Task: estimate the DFT (LDA) result for AgScTe$_{2}$ (P4/mmm, #123) (at 1 GPa) (remark: doubtful: it includes the strain energy of another functional's geometry).
Answer: enthalpy with the P-4m2 phase taken as zero -129.5 meV/atom

Q: What does revPBE give for fergusonite LuO$_{4}$Ta (C2/c, #15) (at 5 GPa) (remark: doubtful: it includes the strain energy of another functional's geometry)?
A: The enthalpy with the P-4m2 phase taken as zero is -174.2 meV/atom.

Q: What does DFT-PBE give for AlO$_{4}$Ta (P2/c, #13) (at 3 GPa) (remark: doubtful: it includes the strain energy of another functional's geometry)?
A: The enthalpy with the P-4m2 phase taken as zero is -191.9 meV/atom.